Calculations on V2GeC (P63/mmc) with r2SCAN yield a DOS at E$_{F}$ of 0.62 per eV per atom.
Calculations on ordered PtIn$_{0.5}$Ga$_{0.5}$ (Pmmn, no. 59) with r2SCAN yield a DOS at E$_{F}$ of 0.27 per eV per atom.
Calculations on Pd7PtAu4 (P-1) with r2SCAN yield a DOS at E$_{F}$ of 1.10 per eV per atom.
Calculations on Ni5Pd7 (C2/m) with r2SCAN yield a DOS at E$_{F}$ of 0.79 per eV per atom.
Calculations on Ga5 Mn1 (I4/mcm, no. 140) with r2SCAN yield a DOS at E$_{F}$ of 0.45 per eV per atom.
Calculations on Sn1 Te5 (P2/m, no. 10) with r2SCAN+rVV10 yield a DOS at E$_{F}$ of 0.40 per eV per atom.
With r2SCAN, we obtain for LaNi2As2 (P4/nmm) a DOS at E$_{F}$ of 0.38 per eV per atom.
Calculations on Sc2MoGa5 (I4mm) with r2SCAN yield a DOS at E$_{F}$ of 0.43 per eV per atom.
Calculations on Ga4 Ir1 Zn1 (I4/mcm, no. 140) with r2SCAN yield a DOS at E$_{F}$ of 0.40 per eV per atom.
With r2SCAN, we obtain for Ge4 Pd3 Rh1 Y2 (P$\bar{4}$m2, no. 115) a DOS at E$_{F}$ of 0.52 per eV per atom.
Calculations on Al1 Ge1 La1 Zn2 (P4/nmm, no. 129) with r2SCAN yield a DOS at E$_{F}$ of 0.22 per eV per atom.
With r2SCAN, we obtain for LiPd7 (Fm-3m) a DOS at E$_{F}$ of 1.12 per eV per atom.
Calculations on Co5 Si3 (P6$_{3}$/mcm, no. 193) with r2SCAN yield a DOS at E$_{F}$ of 0.59 per eV per atom.
Calculations on Zr2TiRh4As4 (Pm) with r2SCAN yield a DOS at E$_{F}$ of 0.73 per eV per atom.
With r2SCAN, we obtain for Hf3Ni2Zn9 (Immm) a DOS at E$_{F}$ of 0.40 per eV per atom.
With r2SCAN, we obtain for Co4 La1 P4 Y1 (P4/mmm, no. 123) a DOS at E$_{F}$ of 0.44 per eV per atom.